When the (101) surface of YOCl [P4/nmm] (6.6 Å film) is calculated with DFT (PBE), the IP is 6.44 eV.

We ran DFT (PBE) on a neutral Rb vacancy defect in LaRbO<sub>2</sub> [R-3m] (supercell size: 28 atoms) and found that its average outward relaxation of the first-neighbor shell around the defect is 0.103 Å and its largest displacement magnitude among host-lattice atoms is 0.105 Å.

We ran DFT (PBEsol) on Co substituting for Au in MnFeAuAl [F-43m] (1 in 8) and found that its DOS near E<sub>F</sub> (about ±0.4 eV) is 0.609 states/eV per atom, its degree of spin polarisation around E<sub>F</sub> is 27.65 %, its total spin magnetic moment of the cell is 37.81 μ_B and its highest spin magnetic moment among all atomic sites is 3.022 μ_B.

We ran DFT (PBE) on the (001) surface of Ta2MoSi6 [C222] (19.6 Å film) (remark: doubtful: it includes the strain energy of another functional's geometry) and found that its specific surface energy is 2.21 J/m².